Sn5Ge3O8 (space group P4mm), P4mm order with 17% unlike pairs by LDA (remark: doubtful: it includes the strain energy of another functional's geometry) → ΔHf -1.45 eV atom⁻¹
Cs4CrSe4 (space group I-42m) by MACE-MPA-0+D3(BJ) (machine-learned potential) → ΔHf -0.98 eV atom⁻¹
TaNb3W2Mo6 (space group Immm) by LAK (remark: doubtful: it includes the strain energy of another functional's geometry) → ΔHf -0.03 eV atom⁻¹
Y2Ag2Al3 (space group C2/m) by PBEsol → ΔHf -0.44 eV atom⁻¹
CaCuAs (space group P-62m) by PET-MAD-S 1.6 (machine-learned potential) → ΔHf -0.85 eV atom⁻¹
GeSn10C3 (space group R3m) by SOGGA (remark: doubtful: it includes the strain energy of another functional's geometry) → ΔHf 0.49 eV atom⁻¹
Mo3VSe8 (space group P-6m2) by HSE06+D3(BJ) (remark: doubtful: it includes the strain energy of another functional's geometry) → ΔHf -0.76 eV atom⁻¹
Cu5Pt3 (space group P4/mmm) by r²SCAN (remark: doubtful: it includes the strain energy of another functional's geometry) → ΔHf -0.15 eV atom⁻¹